Calculated properties

r²SCAN molecular dynamics gives the recoil ejection of MoBr2 from the surface of Br-modified Mo(110) (7.2 Br nm⁻² added to the bare surface) (MoBr2 incl. shared ligands, outward surface-normal recoil of 9.642 eV (one trajectory), 10 Mo-Mo and 4 Br-Mo surface bonds, Mo 2.08 Å below the top atom, 0.84 nm² cell, 0 K) an Ek of MoBr2 normal to the surface (t = 21.74 fs) of 8.21 eV, an Ek of MoBr2 normal to the surface (t = 43.38 fs) of 6.28 eV, an Ek of MoBr2 normal to the surface (t = 67.98 fs) of 4.52 eV, an Ek of MoBr2 normal to the surface (t = 95.99 fs) of 3.17 eV, an Ek of MoBr2 normal to the surface (t = 130.53 fs) of 2.02 eV and an Ek of MoBr2 normal to the surface (t = 178.53 fs) of 1.05 eV. HSE06 hybrid DFT gives Ga replacing As near the interface between an Al2O3 overlayer and cation-terminated In0.5Ga0.5As(001) (7.9 Å into the In0.5Ga0.5As from interface 2, the lower cation-terminated (001) face of In0.5Ga0.5As against Al2O3, at a site bonded to 2 Ga + 2 In, Fermi level at the VBM of In0.5Ga0.5As, against α-Ga and grey As) (remark: one site in one model; a hybrid's energy for a metal is a doubtful reference; not checked against measurements) a ΔEf, charge state +1 of 2.35 eV, a ΔEf, charge state 0 of 2.30 eV, a ΔEf, charge state -1 of 2.71 eV and a ΔEf, charge state -2 of 3.48 eV. HSE06 + one-dimensional multiphonon theory predicts that As on Zr's site in monoclinic ZrO2 (P21/c) (net spin 1 μB at charge 0 and 0 μB at charge -1) (remark: one charge is never the lowest (negative U); the host also self-traps holes; other routes probably dominate; such values missed their lab check badly, and real capture can be far faster) has a hole-capture cross section of the -1 charge state at 300 K, direct multiphonon process of 6.9e-16 cm², a hole-capture cross section of the -1 charge state at 150 K, direct multiphonon process of 6.7e-16 cm², a hole-capture cross section of the -1 charge state at 450 K, direct multiphonon process of 1e-15 cm², a direct multiphonon rate coefficient for hole capture at T = 300 K into the defect with initial charge q = -1 of 4.4e-09 cm³/s and an activation energy of the hole capture cross section near 300 K for charge state -1 of 0.02 eV. HSE06 hybrid DFT predicts that Mg on the B site adjacent to Mg on the B site in zinc-blende BN (most stable geometry for each charge state) (remark: the pair may not be bound; not checked against measurements) has a ΔEf (q = -2, EF = E_VBM) at a hydrostatic volume change ΔV/V0 = -1.5% of 798 meV, a ΔEf (q = -2, EF = E_VBM) at a hydrostatic volume change ΔV/V0 = +1.5% of -785 meV, a formation energy shift for q = -2 at EF = EV under -2% in-plane biaxial strain on (001), energetically preferred orientation of 1278 meV, a formation energy shift for q = -2 at EF = EV under +2% in-plane biaxial strain on (001), energetically preferred orientation of -2094 meV, a formation enthalpy change of the defect in charge state -2 with uniaxial loading along [110] to -1% strain, preferred orientation, Fermi energy at the valence-band edge of 219 meV and a formation enthalpy change of the defect in charge state -2 with uniaxial loading along [110] to +1% strain, preferred orientation, Fermi energy at the valence-band edge of -534 meV. PBEsol ΔSCF on r²SCAN+rVV10 geometries gives an O atom (bonded to C; 2.7 Å above the adsorbate-free surface's top heavy atom; one of 2 alike) of intact adsorbed W(CO)6 on clean (-111)-oriented monoclinic HfO2 surface (at a coverage of 0.76/nm²) (remark: its lab check passed, but had no case like this) an O 1s binding energy (referenced to the vacuum level of the adsorbate-free surface, calibrated to one measured line) of 538.29 eV and a binding energy offset of the oxygen 1s photoemission peak from the substrate's own peak of 2.63 eV. ωB97M(2) with measured sublimation enthalpies and rev-vdW-DF2's formation energy of the solid predicts that the reaction MoH2Cp2(g) + 3 SiH2I2(g) → MoSi2(s) + SiI2(g) + 5 C2H2(g) + 2 H2(g) + 4 HI(g) (remark: the same calculation in ωB97M-V missed its lab check) has a ΔHr at 298 K of 11.90 eV. r2SCAN meta-GGA predicts that an O atom (bonded to 3 In and 1 Ga; 3.22 Å from the defect) at an O vacancy (charge +2; the missing O was bonded to 1 In, 1 Ga and 1 Zn; nearest metals In at 2.1 Å, Zn at 2.3 Å, Ga at 2.6 Å, Ga at 3.7 Å and Ga at 3.9 Å) in amorphous InGaZnO_x (In/Ga/Zn molar ratio 1/2/1) (remark: not checked against measurements; a learned potential made the glass; without the cell's charged background, about 0.2 eV higher per unit of positive charge; with the core hole its sign may differ) has an initial-state oxygen 1s core-electron binding energy minus its mean value in the film without defects of 0.13 eV and a change in the atom's initial-state O 1s binding energy on introducing the defect of 0.07 eV. B2GP-PLYP-D3(BJ)//ωB97X-D3(BJ) gives the gas-phase dissociative ionization e⁻ + VO(OEt)3 → VO(OEt)2 + OEt⁺ (rearranged) + 2 e⁻ (remark: not checked against measurements) a thermodynamic threshold energy at 0 K of 10.38 eV.